First-principles data

DFT (r2SCAN) gives Ge2LaNiZn (P4/nmm) a NN Ni–Ge separation of 2.38 Å, a NN Zn–Ge separation of 2.61 Å and a NN La–Ge separation of 3.19 Å.

hybrid DFT (HSE06) predicts that C16H32CoN6O14 (P-1) has a calculated minimum direct energy gap of 3.97 eV.

DFT (r2SCAN) gives InMn2Ni9 (P4/mmm) an optical dielectric constant (real part, 633 nm) of -5.5 and an imaginary part of the relative permittivity at 633 nm of 26.

r²SCAN+rVV10 predicts that K2CdGeSe4 (I-42m) has a ΔE(VB1–VB2) of 0.00 eV.

DFT (r2SCAN) gives Cu2ZnZr3 (P4/mmm) a V_zz(Cu) of -0.27 ×10²¹ V/m², a η of the EFG at Cu of 0.00, a size of the Cu NMR quadrupolar coupling C_Q of 1.42 MHz, a highest ν_NQR(Cu) of 0.711 MHz, a V_zz(Zn) of -0.13 ×10²¹ V/m² and a η of the EFG at Zn of 0.00.

r²SCAN+U gives Cr3MgO8Zn2 (R-3m) a calculated VBM–CBM gap of 0.00 eV.

r²SCAN+U gives HNi2O6Te (P1) a 5p orbital population per Te atom (occupied states) of 1.2, a band center ε_5p − E_VBM of occupied Te states of -5.83 eV, a 2p orbital population per O atom (occupied states) of 5.0 and a band center ε_2p − E_VBM of occupied O states of -3.22 eV.

DFT (r2SCAN) gives In6MgSr (Amm2) a plasma energy of 4.87 eV, a root-mean-square Fermi velocity of 7.04 ×10⁵ m/s, a ρλ of 16.2 ×10⁻¹⁶ Ω m², a lowest Drude plasma frequency of 4.43 eV, an ω_p,max of 5.32 eV and a product of resistivity and electron mean free path along the most favourable axis of 15.2 ×10⁻¹⁶ Ω m².